Computed values

We ran r2SCAN, from the optical spectrum on Cu5Al9TiS20 [R-3m] (wavelength: 555, thickness: 200) and found that its plasma energy of the free electrons is 2.23 eV.

We ran r2SCAN, from the optical spectrum on SrHf2N3 [P-3m1] and found that its plasma energy of the free electrons is 4.86 eV.

We ran r2SCAN+rVV10, from the optical spectrum on Na2TaN2 [R-3m, #166] and found that its plasma energy of the free electrons is 3.09 eV.

We ran r2SCAN, from the optical spectrum on Pr2ZnGe4 [Pnma, #62] and found that its plasma energy of the free electrons is 2.79 eV.

When 3R-niobium disulphide is calculated with r2SCAN, from the optical spectrum, the plasma energy of the free electrons is 2.90 eV.

We ran r2SCAN, from the optical spectrum on Tb2PBr2 [P-3m1, #164] and found that its plasma energy of the free electrons is 3.36 eV.

When Cs2Au3Br [P-3m1] is calculated with r2SCAN, from the optical spectrum, the plasma energy of the free electrons is 4.54 eV.

When Sr2Te5Cl2 [P-4m2, #115] is calculated with r2SCAN, from the optical spectrum, the plasma energy of the free electrons is 4.71 eV.

We ran r2SCAN, from the optical spectrum on Na2Al2GeSb [P4mm, #99] and found that its plasma energy of the free electrons is 4.38 eV.

When AgZnIn4 [I422, #97] is calculated with r2SCAN, from the optical spectrum, the plasma energy of the free electrons is 8.00 eV.

We ran r2SCAN+rVV10, from the optical spectrum on Li2Mg4Pd4GeSb3 [Cmm2, #35] and found that its plasma energy of the free electrons is 4.78 eV.

When Lu5Zr2TiN8 [R-3m, #166] is calculated with r2SCAN, from the optical spectrum, the plasma energy of the free electrons is 4.44 eV.

When In3SnO6 [Ia-3, #206] is calculated with r2SCAN+rVV10, from the optical spectrum, the plasma energy of the free electrons is 3.13 eV.

We ran r2SCAN, from the optical spectrum on NbS4 [P4/mcc, #124] and found that its plasma energy of the free electrons is 3.12 eV.

We ran r2SCAN, from the optical spectrum on Sc3O4 [Fd-3m] and found that its plasma energy of the free electrons is 2.82 eV.

When PdCu3Be4 [I4/mmm, #139] is calculated with r2SCAN, from the optical spectrum, the plasma energy of the free electrons is 8.77 eV.